First-principles data

formula, case, method, remark, result
AlMe2Cl adsorbed on β-Si3N4(0001) with 6.0 OH and 6.0 NH per nm², "coverage 0.67 per nm², intact", RPBE-D3//r²SCAN+rVV10, "not checked against measurements; counts from the monomer, though the vapour can be largely dimers; the surface is metastable, as it has a lower form; a bond of the surface opens", adsorption energy (negative if bound) -1.32 eV
surface-bound SiF2I2 on silicon-terminated tetragonal WSi2(112), -, RPBE//rev-vdW-DF2, the same calculation in rev-vdW-DF2 missed its lab check, "adsorption energy (negative if bound) 0.26 eV; formation energy (against HF(g), SiH4(g), HI(g) and H2(g)) -3.11 eV"
"TaCl5 adsorbed on Si(100)-(2×1), with one H on each dimer atom", "coverage 0.85 per nm², intact", r²SCAN+rVV10, not checked against measurements, adsorption energy (negative if bound) -0.75 eV
"benzotriazole adsorbed on bare NiSi(010), in the setting Pnma, whose b is the shortest axis", "coverage 0.89 per nm², intact", rev-vdW-DF2, "not checked against measurements; may include a relaxation of the slab itself; the thin slab distorts; the surface is metastable, as it has a lower form", adsorption energy (negative if bound) -1.74 eV
adsorbed SiCl4 on Si-terminated CoSi2(111), -, rev-vdW-DF2, this method missed its lab check, "adsorption energy (negative if bound) -0.40 eV; formation energy (against HCl(g), SiH4(g) and H2(g)) -3.56 eV"
SiBr4 adsorbate on non-crystalline Al2O3 with an areal density of 7.2 OH groups per nm², "coverage 0.90 per nm², intact", ωB97M-V//r²SCAN+rVV10, "not checked against measurements; one small patch, and a learned potential made the glass; the surface is metastable, as it has a lower form; at best metastable, as a reacted form is lower in r2SCAN+rVV10", adsorption energy (negative if bound) -1.01 eV
SiCl4 adsorbed on Mo(110)-(2×1)-O with 0.5 ML O in threefold hollows, "coverage 0.89 per nm², intact", RPA@PBEsol//r²SCAN+rVV10, "not checked against measurements; at best metastable, as a reacted form is lower in r2SCAN+rVV10", adsorption energy (negative if bound) -0.41 eV
N2O adsorbed on a bare amorphous InGaZnO4 slab, "coverage 0.86 per nm², intact", HSE06-D3//r²SCAN+rVV10, "not checked against measurements; one small patch, and a learned potential made the glass", adsorption energy (negative if bound) -0.54 eV